IrRhCoAl3(110) in P4mm, tetragonal, 6.2 Å film / HSEsol (remark: doubtful) / net magnetic moment: 0.19 μB/atom
Co3AgCu2 in Pm, monoclinic / HSE06 / net magnetic moment: 1.04 μB/atom
RhCo2NiAl4 in R-3m, rhombohedral / OFR2 / net magnetic moment: 0.19 μB/atom
wurtzite manganese monotelluride(11-20) in P63mc, hexagonal, 6.6 Å film / HSE06 (remark: not the ground state) / net magnetic moment: 2.50 μB/atom